compound & space group & system & method & result \\
\hline
cubic CsPbBr3 & - & uniaxial strain ∥ [110]: -1.5% & PET-MAD-S 1.6 (machine-learned potential) & energy relative to the unstrained cell 0.465 meV/atom; uniaxial stress, positive in tension -0.238 GPa \\
tetragonal Ti8N5 (titanium nitride) & No. 115 & biaxial ε∥ = +1.5%, (100) plane & PET-MAD-S 1.6 (machine-learned potential) & energy relative to the unstrained cell 6.699 meV/atom; mean in-plane stress, positive in tension 6.026 GPa \\
TiSiC2 & P63mc & +3.38% shear strain between [1-100] and [0001] & PET-OMat-S (machine-learned potential) & energy relative to the unstrained cell 2.354 meV/atom; shear stress 1.853 GPa \\
tetragonal Cs2SnBrClI4 & No. 107 & +3% biaxial (001) strain at constant perpendicular cell length & GGA-PBEsol & energy relative to the unstrained cell 4.468 meV/atom; mean in-plane stress, positive in tension 0.567 GPa \\
rhombohedral NbRu3O8 (niobium ruthenium oxide) & No. 148 & uniaxial strain ∥ [1-100]: -2.4% & MACE-MPA-0 (machine-learned potential) & energy relative to the unstrained cell 3.798 meV/atom; uniaxial stress, positive in tension -4.971 GPa \\
alpha-Ga2O3 & - & biaxial ε∥ = -1.5%, (0001) plane & PET-MAD-S 1.6 (machine-learned potential) & energy relative to the unstrained cell 6.792 meV/atom; mean in-plane stress, positive in tension -7.631 GPa \\
2H-WSe2 & - & +1.6% biaxial (0001) strain at constant perpendicular cell length & PET-OMAD-S+D3(BJ) (machine-learned potential) & energy relative to the unstrained cell 7.926 meV/atom; mean in-plane stress, positive in tension 4.059 GPa \\
rhombohedral TiIn3O6 (titanium indium oxide) & No. 146 & uniaxial strain ∥ [11-20]: +2.4% & SevenNet-l3i5 (machine-learned potential) & energy relative to the unstrained cell 3.168 meV/atom; uniaxial stress, positive in tension 3.366 GPa \\
GeBi2Te4 & - & sheet, +3% biaxial strain in its plane & DFT-LDA & energy relative to the unstrained cell 13.71 meV/atom; mean in-plane stress, positive in tension 3.079 N/m \\
tetragonal HfZrNb2O8 (hafnium zirconium niobium oxide) & No. 115 & biaxial ε∥ = +3%, (001) plane & SevenNet-0 (machine-learned potential) & energy relative to the unstrained cell 26.11 meV/atom; mean in-plane stress, positive in tension 12.13 GPa \\
HgB2TiO6 & R-3 & +1.5% biaxial strain in the (0001) plane, other dimensions held & GGA-PBE & energy relative to the unstrained cell 5.482 meV/atom; mean in-plane stress, positive in tension 5.215 GPa \\
monoclinic SnGe13 (tin germanide) & No. 8 & biaxial ε∥ = -3%, (010) plane & SevenNet-l3i5 (machine-learned potential) & energy relative to the unstrained cell 13.14 meV/atom; mean in-plane stress, positive in tension -2.876 GPa \\